{"compound": "Al1 Ga4 In1 P6", "space_group": "Pmm2", "system": "+3% uniaxial strain parallel to [001]", "method": "DFT (r2SCAN)", "electron effective mass m* [m0]": 0.36}
{"compound": "cubic BaZrO3", "space_group": "Pm-3m", "method": "DFT-LDA", "electron effective mass m* [m0]": 0.49}
{"compound": "Rb1 Te1", "space_group": "P-62m", "system": "external pressure of 0.5 GPa", "method": "DFT (r2SCAN)", "electron effective mass m* [m0]": 0.28}
{"compound": "C10H8N2S", "space_group": "P-1", "system": "external pressure of 1.5 GPa", "method": "DFT-LDA", "electron effective mass m* [m0]": 2.51}
{"compound": "A-type La2O3", "method": "hybrid DFT (HSE06)", "electron effective mass m* [m0]": 1.02}
{"compound": "HfPtS2Se2", "space_group": "Cm", "method": "SCAN+rVV10", "electron effective mass m* [m0]": 0.41}
{"compound": "Mg2 O4 Si1", "space_group": "P-3m1", "system": "-2.4% (0001) biaxial strain, out-of-plane dimension fixed", "method": "rMS-RPBEl", "electron effective mass m* [m0]": 0.41}
{"compound": "Bi2 N2 O2 Si1", "space_group": "P-3m1", "system": "at the lattice parameters of Bi2CN2O2", "method": "SCAN", "electron effective mass m* [m0]": 0.60}
{"compound": "Ag1 Al1 Ge1 O4", "space_group": "I-4", "system": "+1.2% biaxial strain parallel to (001)", "method": "SCAN", "electron effective mass m* [m0]": 0.49}
{"compound": "ordered PbS0.5Se0.5", "space_group": "P4mm", "method": "rev-vdW-DF2", "remark": "doubtful: the gap is so narrow that the bands may be inverted", "electron effective mass m* [m0]": 0.19}
{"compound": "Mg3ZnSTe3", "space_group": "R3m", "method": "DFT (r2SCAN)", "electron effective mass m* [m0]": 0.19}
{"compound": "C10H22Cl4Se2Sn", "space_group": "C2/c", "system": "external pressure of 2 GPa", "method": "HSE06+D3", "electron effective mass m* [m0]": 3.27}
{"compound": "Pb3 S1 Te2", "space_group": "Immm", "system": "+3% (010) biaxial strain, out-of-plane dimension fixed", "method": "GLLB-SC", "remark": "doubtful", "electron effective mass m* [m0]": 0.19}
{"compound": "La2 Li1 O6 Ru1", "space_group": "P21/c", "system": "+2% uniaxial strain parallel to [100]", "method": "DFT (PBEsol)", "remark": "doubtful: the gap is so narrow that the bands may be inverted", "electron effective mass m* [m0]": 1.29}
{"compound": "F5 Nb1", "space_group": "P4/n", "method": "r2SCAN+D3(BJ)", "remark": "doubtful", "electron effective mass m* [m0]": 3.00}
{"compound": "Hg1 In4 P4 Se1", "space_group": "R3m", "system": "at the lattice parameters of HgIn4P4S", "method": "TPSS", "electron effective mass m* [m0]": 0.05}
{"compound": "Al3 As7 Ga4", "space_group": "R3", "system": "external pressure of 6 GPa", "method": "DFT (r2SCAN)", "electron effective mass m* [m0]": 0.34}
{"compound": "CaPtO3", "space_group": "P6322", "method": "DFT-LDA", "remark": "doubtful", "electron effective mass m* [m0]": 1.69}
{"compound": "Ga1 K1 Se2", "space_group": "I-42d", "method": "DFT (r2SCAN)", "electron effective mass m* [m0]": 0.32}
{"compound": "BN", "space_group": "P-6m2", "method": "GFN1-xTB (tight binding)", "remark": "doubtful", "electron effective mass m* [m0]": 1.53}
{"compound": "Br4 Ge1", "space_group": "I-42m", "method": "DFT-LDA", "electron effective mass m* [m0]": 0.88}
{"compound": "BeZnSiGeAs4", "space_group": "P1", "method": "GLLB-SC", "electron effective mass m* [m0]": 0.34}
{"compound": "C17H15NO4", "space_group": "P1", "system": "+1% biaxial strain parallel to (001)", "method": "rVV10", "remark": "doubtful", "electron effective mass m* [m0]": 5.11}
{"compound": "ordered PbS0.4Se0.2Te0.4", "space_group": "I4mm", "system": "+2.4% (110) biaxial strain, out-of-plane dimension fixed", "method": "DFT (r2SCAN)", "electron effective mass m* [m0]": 1.38}